With ωB97M(2) with measured sublimation enthalpies, we obtain for the reaction 1/4 [Al(CH3)2Cl]2(g) + 1/4 [CuCl]4(g) → Cu(s) + 1/2 AlCl3(g) + CH3(g) (remark: the same calculation in ωB97M-V missed its lab check) a reaction enthalpy at 298 K of 1.37 eV.
Calculations on the formation of [Hf(H<sub>3</sub>SiO<sub>4</sub>)<sub>2</sub>(OH)<sub>4</sub>]²⁻ from [Hf(H<sub>3</sub>SiO<sub>4</sub>)(OH)<sub>5</sub>]²⁻ and H<sub>4</sub>SiO<sub>4</sub> in aqueous solution with release of H<sub>2</sub>O (ligand, in any protonation state: silicate) with r²SCAN-D4/SMD//B3LYP-D4 with no outer waters (remark: not checked against measurements, and ωB97M-V/SMD's mean absolute error on binding constants is 9.3 log units) yield a base-10 logarithm of the equilibrium constant at 25 °C of 7.6.
With HSE06, we obtain for an oxygen vacancy paired with a hafnium-for-yttrium substitution in bixbyite Y<sub>2</sub>O<sub>3</sub> (charge 0, spin 1/2, on the Y site with 6 O at a mean 2.28 Å, about C1 symmetry, nucleus: O with 4 Y at 2.23 to 2.31 Å, 2.31 Å from the atom with the most spin) a spin-up minus spin-down p occupation in the atom's PAW sphere of 0.011 electrons.
Calculations on the first intermediate in the aqueous cleavage of the Si-O bond of SiH2(GeH3)-OH (a cluster model of SiGe) by HF (3 further explicit waters, etchant at 1 mol/L, associative path; at this point: adduct) with ωB97M-V/SMD//B3LYP-D4 yield a Wiberg index of the scissile Si–O bond to the leaving group of 0.45, a q<sub>IAO</sub>(central Si) of 0.97 e, an intrinsic atomic orbital (IAO) charge of the departing oxygen of -0.86 e and a Wiberg bond index of the newly formed Si–F bond of 0.41.
With optB88-vdW//rev-vdW-DF2, we obtain for RhH(PF<sub>3</sub>)<sub>4</sub>* → RhH(PF<sub>3</sub>)<sub>3</sub>* + PF<sub>3</sub>* on NH-precovered Rh(111) (5.7 NH/nm²) (1.57 nm² cell) (remark: the same calculation in rev-vdW-DF2 missed its lab check on clean surfaces' barriers; any barrier to entering the layer is left out) a transition-state energy referenced to the vapour-phase reactant of -1.00 eV.
With HSE06 on r²SCAN geometries, we obtain for an extra Ni atom in amorphous SiO2 with one OH group to six Si (Fermi level at mid-gap) (remark: not checked against measurements; the glass is a bond-switching model) a charge state with the lowest formation energy of 1 e.
Calculations on an O atom (bonded to 2 In and 2 Zn; 3.59 Å from the defect) at an O vacancy (charge +2; the missing O was bonded to 2 In and 1 Zn; nearest metals In at 2.1 Å, Zn at 2.4 Å, In at 3.0 Å, Zn at 3.0 Å and In at 3.2 Å) in amorphous ternary oxide containing indium and zinc in a mole ratio of 2 to 1 with r2SCAN (remark: not checked against measurements; a learned potential made the glass; includes a lasting rearrangement of the glass; without the cell's charged background, about 0.2 eV higher per unit of positive charge; with the core hole its sign may differ) yield an initial-state O 1s core-level binding energy shift relative to the O average in the defect-free film of -0.20 eV and an initial-state ΔBE(O 1s) vs. the same atom without the defect of -0.11 eV.
Calculations on tetragonal P42/nmc HfO<sub>2</sub> co-doped with Sc on 6.25% of cation sites and H on 3.12% of anion sites (stress-free, one quasi-random Hf30Sc2O62H2 cell) with PBEsol (remark: not checked against measurements) yield a shortest pseudocubic lattice parameter of 5.043 Å, a middle pseudocubic lattice parameter of 5.044 Å and a longest pseudocubic lattice constant of 5.159 Å.